Simulation summary

Calculations on a substitutional Ag impurity at the Zn site (Ag_Zn) in PdCu6Zn [#187] (1 in 6) with r²SCAN yield a substitution energy of 0.58 eV. Calculations on the (100) surface of RhAl8 [#139] (8.4 Å film) with HSE06 yield a work function of 3.97 eV. With BEEF-vdW, we obtain for the (11-20) surface of Hf3Co2NiSi3 [#156] (7.9 Å film) (remark: doubtful: it includes the strain energy of another functional's geometry) a surface energy of 1.84 J/m². With HSEsol, we obtain for the (001) surface of TaTi2O6 [#136] (8.9 Å film) a magnetic moment of 0.11 μB per atom. Calculations on the (110) surface of CsVCl6 [#216] (17.7 Å film) with SevenNet-l3i5 (machine-learned potential) yield a surface energy of 0.04 J/m². With r2SCAN+SOC, we obtain for a substitutional In impurity at the Ga site (In_Ga) in LaRh2GaGe [#107] (1 in 5) (remark: doubtful: it includes the strain energy of another functional's geometry) a substitution energy of 0.88 eV. Calculations on the (100) surface of YInV2O8 [#119] (3.5 Å film) with HSE06 yield an electron affinity of 4.47 eV. Calculations on the (100) surface of Ba3In2Ge2 [#71] (4.5 Å film) with GGA-PBEsol yield a surface energy of 0.65 J/m². With r²SCAN, we obtain for Ti5Ga2Sn [Fmmm] a lattice constant a of 9.710 Å, a lattice constant b of 9.741 Å and a lattice constant c of 11.62 Å. Calculations on Nb6MoSn [#200] with HSEsol yield a density of states within about 0.4 eV of the Fermi level of 0.557 states/eV per atom. With r²SCAN, we obtain for Cu substituting for Mg (4-fold site) in Mg3Nb6O11 [P-3m1] (1 in 6) a calculated gap between filled and empty levels of 0.000 eV. Calculations on the (001) surface of Ni4Au2Si7 [#12] (22.4 Å film) with r2SCAN+SOC (remark: doubtful: it includes the strain energy of another functional's geometry) yield a surface energy of 1.97 J/m². With HSE06, we obtain for LaRh2O6 [#162] a calculated band gap of 0.00 eV. Calculations on Ca2PF [#59] with HSE12 yield a calculated band gap of 2.20 eV. With r²SCAN, we obtain for the (0001) surface of Zn2Al3 [P-3m1] (11.5 Å film) a mean distance to the nearest neighbour of 2.748 Å, a distance between the film's outermost nuclei of 8.920 Å and a shortest distance between two atoms of 2.730 Å. Calculations on the (110) surface of CaMgLa2 [P4/mmm] (11.3 Å film) with GGA-PBEsol yield a surface energy of 0.76 J/m². With r²SCAN, we obtain for Re substituting for Sn in cubic SnTe (1 in 16) a lattice constant a of 6.307 Å, a mean distance from the doped site to its 6 nearest neighbours of 2.769 Å and a change in volume per atom of -3.040 %. Calculations on a slab cut parallel to the (001) plane of BaCuSe2 (about 9 Å thick (on the ordered crystal's own axes), with S for the outermost Se) with TM yield a density of states within about 0.2 eV of the Fermi level of 0.388 states/eV per atom. Calculations on a substitutional Sc impurity at the Pt site (Sc_Pt) in L12 FePt3 [#221] (4.17% Sc) with HSE06 (remark: not the ground state) yield a density of states within about 0.4 eV of the Fermi level of 0.389 states/eV per atom, a spin polarisation near the Fermi level of -22.06 %, a net spin moment of the cell of 38.67 μB and a largest spin moment on one atom of 3.843 μB. Calculations on a neutral F vacancy (next to 2 Li and 2 Mn) in Li2MnF5 [C2/c] (32-atom cell, from the pure elements) with HSE06 (remark: doubtful: it includes the strain energy of another functional's geometry) yield a formation energy of 4.24 eV. With LDA, we obtain for Pb2Sn2SeTe2S [#6] (remark: doubtful: it includes the strain energy of another functional's geometry) an energy of mixing from Pb2Sn2SeTe3 and Pb2Sn2SeS3 in the R3m structure of 26.30 meV/atom. Calculations on Fe2Rh2Pt5 [#69] with PET-OMat-S (machine-learned potential) (remark: without LO-TO splitting) yield a highest zone-center phonon of 220 cm⁻¹. With SCAN+rVV10, we obtain for a substitutional Cd impurity at the Ca site (Cd_Ca) in CaCu3 [#166] (1 in 8) (remark: doubtful: it includes the strain energy of another functional's geometry) a substitution energy of 1.33 eV. Calculations on the (110) surface of Pt3Zn2 [#123] (6.0 Å film) with GGA-PBEsol yield a work function of 5.16 eV. With r2SCAN+D3(BJ), we obtain for Ge substituting for S (site 1 of 8) in AsS2 [P21] (1 in 16) a substitution energy of 1.93 eV. Calculations on Hf6FeAs2 [#189] with r2SCAN+rVV10 yield a density of states within about 0.4 eV of the Fermi level of 0.738 states/eV per atom. Calculations on Cr3Fe [#166] with r²SCAN yield a magnetic moment of 0.59 μB per atom. With HSE06, we obtain for a substitutional Cu impurity at the Ni site (Cu_Ni) (site 3 of 4) in Fe6PtPdNi4 [#99] (25% Cu) a density of states within about 0.4 eV of the Fermi level of 0.430 states/eV per atom, a spin polarisation near the Fermi level of -51.51 %, a net spin moment of the cell of 21.5 μB and a largest spin moment on one atom of 3.318 μB. With HSEsol, we obtain for the (11-20) surface of tricalcium dinitride (Ca3N2) [#164] (11.5 Å film) a calculated smallest direct gap of 1.486 eV. In experiments on bulk Ca3N2 (α, anti-bixbyite, Ia-3), the band gap is 1.55 eV. With GGA-PBEsol, we obtain for Hg substituting for Ag in CaAg2S2 [P-3m1] (1 in 18) a net spin moment of the cell of 0.926 μB and a largest spin moment on one atom of 0.169 μB. Calculations on a substitutional Be impurity at the S site (Be_S) (site 1 of 3) in Cu2C3S3 [#2] (1 in 12) with HSE06 (remark: doubtful: it includes the strain energy of another functional's geometry) yield a substitution energy of 1.55 eV. Calculations on HfTi5N5 [#12] with GGA-PBEsol yield a bulk modulus of 251 GPa.